DFT results

r²SCAN run on Y2HfN3 (110) surface (I4/mmm, tetragonal), 9.5 Å slab (remark: doubtful) finished: work function = 1.61 eV
DFT-LDA run on Sc3SiSe2 (Immm, orthorhombic) finished: DOS within ~0.2 eV of E_F = 0.349 states/eV per atom
r²SCAN run on Zr4TiN5 (I4/m, tetragonal), neutral N_i center, 30-atom supercell finished: maximum displacement of a host atom from its unrelaxed position = 0.671 angstrom
HSE run on In7N3P3As (Cm, monoclinic), Zn_In center (site 3 of 7), 1-in-14 replacement finished: DOS within ~0.4 eV of E_F = 0.087 states/eV per atom
AM05 run on NbW2Mo (Immm, orthorhombic) finished: DOS within ~0.2 eV of E_F = 0.428 states/eV per atom, mean carrier speed at the Fermi energy = 7.555 10⁵ m/s
MACE-MPA-0 (machine-learned potential) run on TiCo2NiSi2 (Pmn21, orthorhombic) finished: Hill shear modulus = 71.72 GPa, E_VRH = 190.1 GPa, polycrystalline Poisson's ratio ν (Hill average) = 0.325, longitudinal sound velocity v_l (polycrystalline) = 6.553 km s⁻¹, polycrystalline shear wave velocity = 3.334 km s⁻¹, θ_D from the mean sound velocity = 485.4 K
MACE-MPA-0 (machine-learned potential) run on PdNi5 (11-20) surface (P-6m2, hexagonal), 7.6 Å slab finished: surface energy per unit area = 2.29 J/m^2
HSE run on LiSeAsS (010) surface (Cm, monoclinic), 10.6 Å slab finished: computed lowest direct bandgap = 1.564 eV